Task: estimate the r2SCAN result for Bi1 S4 Y5 in C2/m, No. 12.
Answer: hyperbolic bandwidth 0.00 eV and average interband ε₂ between 800 and 2500 nm 23

Task: estimate the r2SCAN result for η-AuSn4 in Ccce, No. 68.
Answer: hyperbolic bandwidth 0.00 eV and average interband ε₂ between 800 and 2500 nm 71

Q: What does r2SCAN give for Ca3 Mg4 Rh4 in Immm, No. 71?
A: The hyperbolic bandwidth is 0.00 eV and the average interband ε₂ between 800 and 2500 nm is 38.

Q: What does r2SCAN give for Al1 Rh3 Zn2 in Cmmm, No. 65?
A: The hyperbolic bandwidth is 0.00 eV and the average interband ε₂ between 800 and 2500 nm is 15.

Q: What does r2SCAN give for PdSn5As4 in I4/mmm?
A: The hyperbolic bandwidth is 0.00 eV and the average interband ε₂ between 800 and 2500 nm is 61.

Task: estimate the r2SCAN result for Ba2 Cu3 Ge4 Zn1 in P-4m2, No. 115.
Answer: hyperbolic bandwidth 0.00 eV and average interband ε₂ between 800 and 2500 nm 25

Q: What does r2SCAN give for Co2Ni3 in I4/mmm?
A: The hyperbolic bandwidth is 0.00 eV and the average interband ε₂ between 800 and 2500 nm is 37.

Q: What does r2SCAN give for Rh4Pb5 in Fmmm?
A: The hyperbolic bandwidth is 0.00 eV and the average interband ε₂ between 800 and 2500 nm is 45.

Task: estimate the r2SCAN result for Bi1 La2 Rh4 Sn3 in P-4m2, No. 115.
Answer: hyperbolic bandwidth 0.00 eV and average interband ε₂ between 800 and 2500 nm 36

Q: What does r2SCAN give for Ca1 Mg1 Pt2 in Pmmm, No. 47?
A: The hyperbolic bandwidth is 0.00 eV and the average interband ε₂ between 800 and 2500 nm is 30.

Q: What does r2SCAN give for Ir4 Mg3 Zr1 in P4/mmm, No. 123?
A: The hyperbolic bandwidth is 0.00 eV and the average interband ε₂ between 800 and 2500 nm is 19.

Q: What does r2SCAN give for Ta1 Ti2 Zr1 in P4/mmm, No. 123?
A: The hyperbolic bandwidth is 0.00 eV and the average interband ε₂ between 800 and 2500 nm is 46.

Q: What does r2SCAN give for SrIrInGa in R3m?
A: The hyperbolic bandwidth is 0.00 eV and the average interband ε₂ between 800 and 2500 nm is 35.

Q: What does r2SCAN give for As3 La1 Ni4 in P4/mmm, No. 123?
A: The hyperbolic bandwidth is 0.00 eV and the average interband ε₂ between 800 and 2500 nm is 32.

Task: estimate the r2SCAN result for Pd2 Ti2 Zn1 in P4/mbm, No. 127.
Answer: hyperbolic bandwidth 0.00 eV and average interband ε₂ between 800 and 2500 nm 46

Q: What does r2SCAN give for Mg3Hf2NbN6 in C2/m?
A: The hyperbolic bandwidth is 0.33 eV and the average interband ε₂ between 800 and 2500 nm is 0.99.

Task: estimate the r2SCAN result for Nb1 Pd1 Ta6 in Cmmm, No. 65.
Answer: hyperbolic bandwidth 0.00 eV and average interband ε₂ between 800 and 2500 nm 71

Q: What does r2SCAN give for Be3 Co1 Ni2 in Cmmm, No. 65?
A: The hyperbolic bandwidth is 0.00 eV and the average interband ε₂ between 800 and 2500 nm is 29.

Task: estimate the r2SCAN result for MgRh2Ga in P4/mmm.
Answer: hyperbolic bandwidth 0.00 eV and average interband ε₂ between 800 and 2500 nm 18

Task: estimate the r2SCAN result for YPd2Ge2 in I4/mmm.
Answer: hyperbolic bandwidth 0.00 eV and average interband ε₂ between 800 and 2500 nm 25

Q: What does r2SCAN give for Ba1 In4 La5 in P4/mmm, No. 123?
A: The hyperbolic bandwidth is 0.00 eV and the average interband ε₂ between 800 and 2500 nm is 45.

Q: What does r2SCAN give for Sr2Pd4GaSi3 in P-4m2?
A: The hyperbolic bandwidth is 0.00 eV and the average interband ε₂ between 800 and 2500 nm is 38.

Q: What does r2SCAN give for Ca2 Mg1 Pt2 in C2/c, No. 15?
A: The hyperbolic bandwidth is 0.00 eV and the average interband ε₂ between 800 and 2500 nm is 33.

Q: What does r2SCAN give for SrPt3Al5 in Cmcm?
A: The hyperbolic bandwidth is 0.00 eV and the average interband ε₂ between 800 and 2500 nm is 37.

Task: estimate the r2SCAN result for HfZrAs in P-62m.
Answer: hyperbolic bandwidth 0.00 eV and average interband ε₂ between 800 and 2500 nm 34

Q: What does r2SCAN give for Co1 Ni1 Zr6 in I4/mmm, No. 139?
A: The hyperbolic bandwidth is 0.00 eV and the average interband ε₂ between 800 and 2500 nm is 57.

Task: estimate the r2SCAN result for ordered Mg0.5Zn0.5Au2Al in R-3m, No. 166.
Answer: hyperbolic bandwidth 0.00 eV and average interband ε₂ between 800 and 2500 nm 28

Q: What does r2SCAN give for Au1 Ni2 Te3 in P-3m1, No. 164?
A: The hyperbolic bandwidth is 0.00 eV and the average interband ε₂ between 800 and 2500 nm is 40.

Q: What does r2SCAN give for CaIrSb2 in P4/nmm?
A: The hyperbolic bandwidth is 0.07 eV and the average interband ε₂ between 800 and 2500 nm is 32.

Q: What does r2SCAN give for Au1 Li4 Tl3 in P4/mmm, No. 123?
A: The hyperbolic bandwidth is 0.00 eV and the average interband ε₂ between 800 and 2500 nm is 37.

Q: What does r2SCAN give for Ga2 La1 Ni4 Y2 in C2/m, No. 12?
A: The hyperbolic bandwidth is 0.00 eV and the average interband ε₂ between 800 and 2500 nm is 37.

Task: estimate the r2SCAN result for Ca1 Si1 Zn11 in C2/m, No. 12.
Answer: hyperbolic bandwidth 0.00 eV and average interband ε₂ between 800 and 2500 nm 74